Simulation summary

Formula & System & Functional & Remark & Result \\
\hline
elementary step *SiH → *H + *Si on Rh(111) & - & rev-vdW-DF2 & not checked against measurements & energy change of the surface reaction, each species adsorbed on its own -0.16 eV \\
CN* → C* + N* on N-precovered Ru(0001) (5.9 N/nm²) & slab area 1.02 × 10⁻¹⁴ cm² per cell & rev-vdW-DF2 & not checked against measurements & energy change of the surface reaction, each species adsorbed on its own 0.51 eV \\
bare Si(100), with buckled dimers (p(2×2)) & reaction InMe3 → InMe2* + Me* (dissociative adsorption), 1.18 nm² cell & rev-vdW-DF2//r2SCAN+rVV10 & not checked against measurements & reaction energy relative to the separated reactants -2.89 eV; reaction energy (from the separated reactants to the product, at the best site found) -3.08 eV \\
reaction MoH2(EtCp)2* + O* → MoH2(cyclo[C(CHCH3)CHCHCHCH])(EtCp)* + OH* on Mo(110) & - & optB88-vdW//rev-vdW-DF2 & this method puts whole depositions too far uphill & energy change of the surface reaction, each species adsorbed on its own 0.45 eV \\
CH$_{3}$C(O)O* + O* → CH$_{2}$C(O)O* + OH* on Co(0001) & - & r2SCAN+rVV10//rev-vdW-DF2 & not checked against measurements & energy change of the surface reaction, each species adsorbed on its own 0.36 eV \\
clean TiN(100) surface & reaction MoCl5 → MoCl4* + Cl* at a full inhibitor layer of methanethiol (bound by MeSH → CH3S* + ½ H2; 6.2 per nm²), 1.78 nm² of surface per supercell & rev-vdW-DF2//r2SCAN+rVV10 & not checked against measurements; other bonds change too & energy of the adsorbed products relative to the separated reactants -1.98 eV \\
dissociation of adsorbed CH$_{3}$C(O)NCH into adsorbed CH$_{3}$C(O)NC and H on Cu(111) & - & optB88-vdW//rev-vdW-DF2 & not checked against measurements & energy change of the surface reaction, each species adsorbed on its own 0.07 eV \\
bond-breaking step that turns adsorbed AlH$_{3}$ into adsorbed AlH$_{2}$ plus hydrogen adatom on Al/Ni-terminated NiAl(110) & - & RPBE//rev-vdW-DF2 & this method puts whole depositions too far uphill & energy change of the surface reaction, each species adsorbed on its own -0.22 eV \\
a-HfO$_{2}$ (6.7 OH/nm²) & reaction O-H* + SiMe3(NMe2) → O-SiMe3* + HNMe2 (SiMe3(NMe2) = (dimethylamino)trimethylsilane), 1.19 nm² of surface per supercell & rev-vdW-DF2//r2SCAN+rVV10 & not checked against measurements; one patch of a glass that a learned potential made & energy of the adsorbed products relative to the separated reactants -0.98 eV \\
the reaction Ta(NH2)Cl4* → Ta(NH2)Cl3* + Cl* on N-terminated ε-TaN(10-11) & - & r2SCAN+rVV10//rev-vdW-DF2 & this method puts whole depositions too far uphill; a bond is so stretched that an adsorbate may be little more than its pieces & energy change of the surface reaction, each species adsorbed on its own -1.37 eV \\
bare Cu2O(111) & etch step HCl(g) → Cl (on 1 Cu) + H (on 1 O) (HCl splitting its H-Cl bond, starting over Cu and O), 1.24 nm² cell & HSE06-D3(BJ)//r2SCAN+rVV10 & not checked against measurements; the surface is metastable, as it has a lower form & reaction energy from separated reactants to product -1.97 eV \\
the reaction Mo((CH3)3CN)2(N(CH3)2)* → Mo((CH3)3CN)2* + N(CH3)2* on Si-terminated Mo3Si(110) & - & optB88-vdW//rev-vdW-DF2 & this method puts whole depositions too far uphill & energy change of the surface reaction, each species adsorbed on its own -0.53 eV \\
elementary step CN* -> C* + N* on the Ir(111) surface & - & rev-vdW-DF2 & not checked against measurements & energy change of the surface reaction, each species adsorbed on its own -0.52 eV \\
reaction Ti(CH2)* → Ti* + CH2* on Si-terminated C54-TiSi2(111) & - & rev-vdW-DF2 & this method puts whole depositions too far uphill & energy change of the surface reaction, each species adsorbed on its own 0.24 eV \\
amorphous SiO2 with 4.1 OH per nm² & reaction O-[C6H15Si]* + MoCl5 → O-MoCl4* + [C6H15Si]Cl at a full inhibitor layer of butyl(dimethylamino)dimethylsilane (bound by SiMe2(nBu)(NMe2) + H* → SiC6H15* + C2H7N; 2.1 per nm²), 1.45 nm² cell & rev-vdW-DF2//r2SCAN+rVV10 & not checked against measurements; one patch of a glass that a learned potential made; the separated products may be too high; the slab has a lower form & overall energy change of reaction from isolated reactants to isolated products 0.40 eV \\
dissociation of adsorbed CH$_{2}$CNCH$_{2}$ into CH$_{2}$CNCH* and H* on Al-terminated RuAl(100) & - & rev-vdW-DF2 & not checked against measurements & energy change of the surface reaction, each species adsorbed on its own 1.01 eV \\